Calculated properties

We ran r2SCAN on Au2AsP2 (space group C2/m, #12) and found that its interband absorption onset energy is 0.32 eV, its solar absorptance of an opaque sample is 54 %, its light transmittance τ_v of a 10 nm layer is 24 %, its hyperbolic spectral bandwidth Δ(ħω) is 0.00 eV and its mean imaginary part of the interband dielectric function from 800 to 2500 nm is 6.6.
We ran r2SCAN+U+rVV10 on cesium silver manganese bromide (Cs2Ag2MnBr6) (space group R-3m, #166) and found that its in-plane (ab) electron effective mass is 0.24 m₀ and its electron effective mass along [001] is 0.44 m₀.
When barium magnesium silver arsenide (Ba2MgAg3As4) (space group P-4m2, #115) is calculated with r2SCAN, the ratio of absorption cross-section to particle volume for a small sphere suspended in water at wavelengths of 400 to 700 nm is 11 μm²/μm³ and the ratio of absorption cross-section to particle volume for a small sphere suspended in water at wavelengths of 700 to 1350 nm is 12 μm²/μm³.
When Mn3K2Br2Cl6 (space group R-3m, #166) is calculated with r2SCAN+U+rVV10 shifted to the HSE06 gap, the refractive index at 589 nm (E ⊥ c) is 1.76 and the refractive index n_c at 589 nm is 1.75.